Calculated properties

rutile VO2 in P42/mnm (-2.25% uniaxial strain along [110], other dimensions held) was studied in PBEsol, where its magnetic moment equals 0.3 μB/atom.

Al3CoMn2 in No. 123 (ε_biax = -1.5% in the (001) plane) was studied in PBEsol, where its magnetic moment equals 0.8 μB/atom.

Cu5NiRh4 in No. 156 (ε_biax = -1% in the (0001) plane) was studied in PBEsol (remark: doubtful), where its magnetic moment equals 0.1 μB/atom.

Within LDA, Ni4VY in No. 216 (remark: not the ground state) is found to have a magnetic moment of 0.4 μB/atom.

Within MS-B86bl, Ni4Pd3Fe in No. 71 is found to have a magnetic moment of 0.9 μB/atom.

Ta5Fe4Cu in P4/mmm was studied in optB88-vdW, where its magnetic moment equals 0.3 μB/atom.

Within r2SCAN, KErO2 in R-3m (+1.6% uniaxial strain along [0001]) is found to have a magnetic moment of 0.8 μB/atom.

Within PBEsol, Pt6MnMg5 in No. 71 (remark: not the ground state) is found to have a magnetic moment of 0.4 μB/atom.